Calculated properties

With DFT (PBEsol), we obtain for the Mn-Fe-Pt compound MnFe₅Pt₆ in Cmmm (on the lattice of MnFe5Ni6) (remark: doubtful) a density of states within about 0.4 eV of the Fermi level of 1.064 states/eV per atom, a spin polarisation near the Fermi level of -4.91 %, a shear modulus (Hill average) of 247.2 GPa, a Young's modulus (Hill average) of 623.5 GPa, a largest spin moment on one atom of 2.249 μB and a Poisson's ratio (Hill average) of 0.261.